Calculated properties

LaV3O9 in P21/m by r2SCAN => electron polaron level below the CBM 1.34 eV, electron self-trapping energy 0.50 eV, V-centered electron polaron level depth 1.34 eV
Er4OsBr4 in C2/c, (110) surface by r2SCAN => surface energy σ 0.14 J m-2
triclinic Sc₇NbMo₁₂O₄₈ in P1, #1 by HSEsol (remark: the magnetic order is undecided) => net magnetization 0.03 μ_B/atom
tetragonal Sc₅AsSe₄ in I4/m, #87 by r2SCAN+rVV10 => volumetric mass density 5.06 g/cm³, E_compound − E_competing phases 13 meV atom⁻¹, crystal binding energy relative to isolated atoms 5.32 eV/atom, electronic DOS g(EF) 0.58 per eV per atom
orthorhombic manganese tetraboride (MnB₄) in Pnnm, #58, (101) surface by RPBE => E_ads(N) from RPBE -0.62 eV
SrMo2O4(AsO4)2 in P21/c by HSE06 => computed smallest valence-to-conduction band separation at the same k-point 4.54 eV, volumetric mass density 4.28 g/cm³, E_compound − E_competing phases 21 meV atom⁻¹
Ca2MgIrO6 in P21/c, (010) surface by r2SCAN => surface energy σ 1.33 J m-2
CdI2-type rhodium ditelluride by r2SCAN+rVV10 => volumetric mass density 8.24 g/cm³, E_compound − E_competing phases 37 meV atom⁻¹, crystal binding energy relative to isolated atoms 4.02 eV/atom, electronic DOS g(EF) 0.53 per eV per atom; vs lab value: density 8.26 g/cm³ (X-ray density)
ScCoGe in Pnma, (101) surface, no spin by r2SCAN => work function φ 3.40 eV
tetragonal Fe₄Pt₅ (211) in I4/mmm, #139 by r2SCAN => surface energy σ 2.02 J m-2
orthorhombic Fe₂Rh in Cmcm, #63 by r2SCAN => heat of formation -0.19 eV/atom
orthorhombic Tl₃AsSe₄ in Pnma, #62 by G0W0@r2SCAN => computed fundamental band gap from G₀W₀ 1.63 eV
Sc4TiN5 in C2/m, rich: N by r2SCAN => γ (most stable face and termination, N-rich limit) 1.37 J m-2, N-rich-limit work function ϕ of the energetically favoured termination of the easiest-to-form face 2.55 eV
rhombohedral Ge₈Te₇Se in R3m, #160 by r2SCAN+D4 => net magnetization 0.00 μ_B/atom
orthorhombic HfZr₂O in Pnna, #52 by r2SCAN => volumetric mass density 8.80 g/cm³, E_compound − E_competing phases 19 meV atom⁻¹, crystal binding energy relative to isolated atoms 6.64 eV/atom, electronic DOS g(EF) 0.43 per eV per atom
cubic BaPdSi in P2₁3, #198 by r2SCAN => shear modulus of elasticity 27 GPa, Young modulus 71 GPa
c-boron nitride, Pd_B center by the study of a defect (r2SCAN, against HSE06's band edges) => formation energy of the defect with the Fermi level at mid-gap, under growth conditions that favour it 10.80 eV
monoclinic SrNb₁₅N₂₀ in Cm, #8 by r2SCAN => net magnetization 0.00 μ_B/atom
tetragonal Rh₃CuZn₄ in I4/mmm, #139 by r2SCAN => volumetric mass density 10.04 g/cm³, E_compound − E_competing phases -2 meV atom⁻¹, crystal binding energy relative to isolated atoms 3.66 eV/atom, electronic DOS g(EF) 0.25 per eV per atom
monoclinic Sr₂Ca(BO₃)₂ in C2/m, #12 by HSE06 => net magnetization 0.00 μ_B/atom
rhombohedral Cd₅SeS₄ in R3m, #160, Sn_S center by r2SCAN+rVV10, against HSE06's band edges => donor depth below Ec 0.73 eV, acceptor ionisation energy (EA − EV) 1.50 eV, deepest defect level measured from the nearest band edge 0.73 eV
rhombohedral MgNi₄O₈ (011̄2) in R3̄m, #166 by r2SCAN+U => surface energy σ 1.10 J m-2
cassiterite (stannic oxide) by r2SCAN => computed smallest valence-to-conduction band separation at the same k-point 1.77 eV; vs lab value: band gap 3.7 eV (rutile)
Magnéli phase tetravanadium heptoxide by r2SCAN+U => bulk modulus B0 217 GPa
rhombohedral Fe₄Co₃ (101̄4) in R3̄m, #166 by r2SCAN => surface energy σ 2.77 J m-2
orthorhombic Sc₄TeSe₃ in Pmmm, #47 by r2SCAN => volume per atom 21.7 Å3/atom
orthorhombic Sr₂Zn₃Ge in Fmmm, #69 by r2SCAN+rVV10 (remark: 72% if the elements aren't told apart) => Wulff area fraction of the main facet family 50 %
orthorhombic Ca₅In₂Sb₆ in Pbam, #55 by r2SCAN+rVV10 => volumetric mass density 4.91 g/cm³, E_compound − E_competing phases -22 meV atom⁻¹, crystal binding energy relative to isolated atoms 3.48 eV/atom; vs lab value: density 4.9 g/cm³ (theoretical density from unit cell)
orthorhombic NbGaGe (110) in Fdd2, #43 by r2SCAN (remark: on (110), next to Ge and Nb) => energy of dissociatively adsorbed H₂ with adjacent fragments, using the r²SCAN functional -0.60 eV
triclinic PtC₂O₄N₃H₈Cl₂ in P1̄, #2 by r2SCAN+rVV10 => net magnetization 0.00 μ_B/atom
La5In3Br in P63/mcm by r2SCAN+rVV10 => surface energy of the most stable facet and termination 0.83 J m-2
tetragonal HfSiAs in P4/nmm, #129 by r2SCAN => net magnetization 0.00 μ_B/atom